{"compound": "an extra C atom in amorphous WSi2", "system": "in one cell, at the highest saddle of the easiest endless path, with nearby atoms Si 1.84, W 1.97, W 2.18, W 2.45 Å away", "method": "r2SCAN", "remark": "a learned potential made the glass", "C Bader charge [e]": -1.56, "approximate partial molar volume of carbon (per atom) [Å3]": 8.1, "largest shift in a host atom's position (one silicon atom) [Å]": 0.63}
{"compound": "bare (001) surface of C54-TiSi2", "system": "C atom (bonded to 2 O and C, and to Si of the surface) of intact adsorbed CF3COOH, coverage 0.64 per nm²", "method": "r2SCAN on r2SCAN+rVV10 geometries", "remark": "the thin slab distorts; the surface is metastable, as it has a lower form", "initial-state Bader charge of C (no core hole) [e]": 0.51, "atoms-in-molecules (AIM) charge on C with the core vacancy present and its charge counted [e]": -0.17, "Bader electrons gained by the adsorbate upon core-hole creation (overestimates the charge transfer)": 0.47}
{"compound": "4H-silicon carbide", "space_group": "P63mc, hexagonal", "system": "F at an interstitial site complexed with P at the Si position, 4H polytype, charge 0, on the Si site with 4 C at 1.88 to 1.89 Å", "method": "r2SCAN", "C Bader charge (mean of 2 atoms, 1.6 Å from defect centre) [e]": -2.33, "Si Bader charge (mean of 2 atoms, 2.2 Å from defect centre) [e]": 2.75, "Q_C (Bader, single atom at r = 2.5 Å from the defect centre) [e]": -2.70, "Q_Si (Bader, single atom at r = 2.5 Å from the defect centre) [e]": 2.71, "Q_Si (Bader, single atom at r = 2.6 Å from the defect centre) [e]": 2.70, "Q_C (Bader, single atom at r = 2.6 Å from the defect centre) [e]": -2.47}
{"compound": "adsorbate-free Cu (111) facet", "system": "C atom (in C6H16NSi; bonded to 3 H and C; one of 4 alike) of reacted SiH3(NiPr2) (split into C6H16NSi (on Cu) and H (on Cu)), coverage 1.14 per nm²", "method": "r2SCAN on r2SCAN+rVV10 geometries", "remark": "other products may be lower", "initial-state Bader charge of C (no core hole) [e]": 0.08, "spread of initial-state C 1s binding-energy shifts over like sites (maximum minus minimum) [eV]": 0.05}
{"compound": "adsorbate-free Rh (111) facet", "system": "C atom (bonded to O, and to 3 Rh of the surface) of intact adsorbed CO, coverage 1.01 per nm²", "method": "r2SCAN on r2SCAN+rVV10 geometries", "initial-state Bader charge of C (no core hole) [e]": 0.77, "atoms-in-molecules (AIM) charge on C with the core vacancy present and its charge counted [e]": 0.06, "Bader electrons gained by the adsorbate upon core-hole creation (overestimates the charge transfer)": 1.14}
{"compound": "AlN(10-10) slab with each top Al terminated by a single NH2 and each top N by a single H", "system": "C atom (in CH5AlN; bonded to 3 H and Al) of the adsorbed product of the step N-AlMe2* + NH3 → N-AlMe(NH2)* + CH4 (earlier: AlMe3 monomer binds at N-H and loses Me as CH4), coverage 1.08 per nm²", "method": "r2SCAN on r2SCAN+rVV10 geometries", "remark": "the product may have lower forms", "initial-state Bader charge of C (no core hole) [e]": -0.64, "atoms-in-molecules (AIM) charge on C with the core vacancy present and its charge counted [e]": -1.33, "Bader electrons gained by the adsorbate upon core-hole creation (overestimates the charge transfer)": 0.15}
{"compound": "bare (110) face of RuAl", "system": "C atom (bonded to 3 H and Al; one of 2 alike) of intact adsorbed AlHMe2, coverage 1.00 per nm²", "method": "r2SCAN on r2SCAN+rVV10 geometries", "remark": "partly dissociated, with a bond stretched by over 18%; at best metastable, as a reacted form is lower", "initial-state Bader charge of C (no core hole) [e]": -0.73, "atoms-in-molecules (AIM) charge on C with the core vacancy present and its charge counted [e]": -1.35, "Bader electrons gained by the adsorbate upon core-hole creation (overestimates the charge transfer)": 0.36}
{"compound": "Mo(110)-(2×1) with 0.5 ML of O in threefold hollow sites", "system": "C atom (in C2H5; bonded to 2 H and C, and to 2 Mo of the surface) of reacted GaEt3 (split into C4H10Ga (on O) and C2H5 (on Mo)), coverage 0.89 per nm²", "method": "r2SCAN on r2SCAN+rVV10 geometries", "remark": "other products may be lower", "initial-state Bader charge of C (no core hole) [e]": -0.44, "atoms-in-molecules (AIM) charge on C with the core vacancy present and its charge counted [e]": -1.19, "Bader electrons gained by the adsorbate upon core-hole creation (overestimates the charge transfer)": 0.60}
{"compound": "monoclinic HfO2(-111) hydroxylated to 2.3 bridged and 2.3 terminal OH groups/nm²", "system": "C atom (in C7H9Ru; bonded to 3 H and C) of the adsorbed product of the step O-H* + Ru(EtCp)2 → O-Ru(EtCp)* + EtCpH, coverage 0.76 per nm²", "method": "r2SCAN on r2SCAN+rVV10 geometries", "remark": "the product may have lower forms", "initial-state Bader charge of C (no core hole) [e]": -0.03, "atoms-in-molecules (AIM) charge on C with the core vacancy present and its charge counted [e]": -1.11, "Bader electrons gained by the adsorbate upon core-hole creation (overestimates the charge transfer)": 0.13}
{"compound": "adsorbate-free W (110) facet", "system": "C atom (in C8H24N4Ta; bonded to 3 H and N, and to W of the surface) of reacted Ta(NMe2)5 (split into C8H24N4Ta (on W) and C2H6N (on W)), coverage 0.88 per nm²", "method": "r2SCAN on r2SCAN+rVV10 geometries", "remark": "other products may be lower", "initial-state Bader charge of C (no core hole) [e]": 0.19, "atoms-in-molecules (AIM) charge on C with the core vacancy present and its charge counted [e]": -0.84, "Bader electrons gained by the adsorbate upon core-hole creation (overestimates the charge transfer)": 0.64}
{"compound": "adsorbate-free Ru (0001) facet", "system": "C atom (in C14H17Ru; bonded to 3 C and Ru; C-C 1.43 to 1.50 Å, C-Ru 2.17 Å) of the adsorbed product of the step Ru(EtCp)2 → C14H17Ru* + H* (Ru(EtCp)2 dissociates at a C-H bond of an ethyl's CH3), coverage 0.99 per nm²", "method": "r2SCAN on r2SCAN+rVV10 geometries", "remark": "the product may have lower forms; the hole is probably overscreened in this small cell; a charge-transfer final state, so the main line may lie higher", "atoms-in-molecules (AIM) charge on C with the core vacancy present and its charge counted [e]": -1.19, "Bader electrons gained by the adsorbate upon core-hole creation (overestimates the charge transfer)": 0.74}
{"compound": "dehydrated amorphous SiO2 with strained, exposed Si sites and 1.4 free OH/nm²", "system": "C atom (bonded to 3 H and C; one of 3 alike) of intact adsorbed NEt3, coverage 0.69 per nm²", "method": "r2SCAN on r2SCAN+rVV10 geometries", "remark": "one small patch, and a learned potential made the glass; the surface is metastable, as it has a lower form", "initial-state Bader charge of C (no core hole) [e]": 0.00, "atoms-in-molecules (AIM) charge on C with the core vacancy present and its charge counted [e]": -1.14, "Bader electrons gained by the adsorbate upon core-hole creation (overestimates the charge transfer)": 0.07, "spread of initial-state C 1s binding-energy shifts over like sites (maximum minus minimum) [eV]": 0.36}